Computed values

α-cristobalite SiO2(101) with 4.9 Si-H per nm², etch step (*O)3SiH + HF(g) + NH3(g) → (*O)2SiHF + *OH + NH3(g) (HF breaking the Si-O back bond, with NH3 as the proton's relay), 1.63 nm² cell by HSE06-D3(BJ)//r²SCAN+rVV10 with a CCSD(T) cluster correction (remark: not checked against measurements; a better way to the gas may need less) => desorption energy of the gas-phase product 0.54 eV
clean TiN (100) facet, reaction Ru(EtCp)2 → C14H17Ru* + H* (by C-H scission, on the surface's metal atoms; Ru(EtCp)2 = bis(ethylcyclopentadienyl)ruthenium) at a full inhibitor layer of N,N-dimethylaniline (bound by PhNMe2 → C8H10N* + ½ H2; 2.2 per nm²), surface cell area 1.78 nm², p = 10 Pa by transition-state theory on r²SCAN+rVV10 (remark: not checked against measurements; a higher saddle may lie on the way; its electronic state is in doubt; with estimated vibrations) => Arrhenius activation energy for reaction from the adsorbed state (250 °C) 2.89 eV, log10 of the forward prefactor in s⁻¹ at 250 °C, with the adsorbed state as the initial state 13.5, log10 of the first-order rate constant for reaction of the adsorbed species, in s⁻¹, at 250 °C -14.3
glassy Ta2O5, one Ar atom, at one supercell's bottleneck, ringed by 5 Ta and 5 O atoms and centred 1.99 Å from the nearest atom of the empty host, with a closest Ar–O contact of 2.47 Å by r²SCAN on r²SCAN+rVV10 geometries (remark: not checked against measurements; a learned potential made the glass; bonds of the glass change) => permeation barrier (highest point on the lowest-barrier path through the glass, relative to the free gas) 3.56 eV, diffusion barrier (highest point on the lowest-barrier path through the glass, relative to the lowest-energy site) 3.07 eV
Ru-substituting P at the [001] symmetric tilt Σ5 (210) grain boundary in CsCl-type RuAl, one solute per 1.19 nm² of GB, occupying the most loosely packed Ru site by r2SCAN (remark: not checked against measurements) => segregation energy relative to a substitutional site in bulk RuAl (negative = favorable segregation) -2.69 eV
amorphous In-Ga-Zn oxide (In:Ga:Zn = 2:1:1), O atom (of a hydroxyl; neighbours Zn at 2.03 Å (which has 4 O), In at 2.21 Å (5 O), In at 2.38 Å (7 O); H at 0.969 Å; 0.97 Å from the defect) at an O vacancy holding two H (charge +2; as one H on metal and a hydroxyl; the missing O was bonded to 3 In and 1 Zn; nearest metals Zn at 1.8 Å, In at 2.1 Å, In at 2.4 Å, In at 2.4 Å and Ga at 3.8 Å) by LAK on r²SCAN geometries (remark: such values missed their lab check; a learned potential made the glass) => oxygen-17 quadrupolar coupling C_Q -7.03 MHz, EFG asymmetry parameter η 0.36
an isolated pair of neutral Al and Au atoms, lowest electronic state found, relative to the separate atoms by scalar-relativistic PBE0 (remark: not checked against measurements) => two-body interaction energy at 2 Å separation -2.293 eV
zincblende AlN with 16.7% Sc cation substitution, relaxed lattice parameters and positions (zero stress), one Al40Sc8N48 SQS, no configurational averaging by LDA (remark: not checked against measurements) => ΔE relative to wurtzite 72.6 meV per formula unit
MoF6 on unpassivated, bare Mo(110), intact molecule, surface coverage 0.89 nm^-2 by vdW-DF2 (remark: the same calculation in r2SCAN+rVV10 missed its lab check; at best metastable, as a reacted form is lower in r2SCAN+rVV10) => E_slab+ads − E_slab − E_ads,free -2.96 eV